Computed values

La2TiO5 [Cmcm] by Boltzmann equation in r²SCAN -> wave-like tunneling fraction of the lattice thermal conductivity at 300 K from the Boltzmann transport equation with r2SCAN 16.38 %, lattice thermal conductivity anisotropy ratio κ_max/κ_min at 300 K (BTE, r2SCAN) 2.67, 300 K lattice thermal conductivity (LTC) in the lowest-κ direction from r2SCAN Boltzmann transport calculations 1.76 W m⁻¹ K⁻¹, average phonon linewidth-to-frequency ratio at 300 K from the Boltzmann transport equation with r2SCAN 4.19 %, lattice thermal conductivity (κxx + κyy + κzz)/3 at 300 K in r2SCAN 3.11 W m⁻¹ K⁻¹
PrZnGa [P63/mmc] by r2SCAN -> cell volume per atom 22.4 Å³/atom
Ta5Ge3 [I4/mcm] by r2SCAN -> net transport spin polarization along the majority-spin direction 0.00 %, minimum directional plasma frequency 2.20 eV, maximum plasma frequency over all directions 2.81 eV, ρλ 28.3 10⁻¹⁶ Ω m², ρλ figure of merit along the optimum axis 24.2 10⁻¹⁶ Ω m², worst-axis ρλ product 30.9 10⁻¹⁶ Ω m²
(1 1 -2) Zr2RhCu surface [P21/m] by r²SCAN+rVV10 -> surface energy per unit area 1.95 J/m2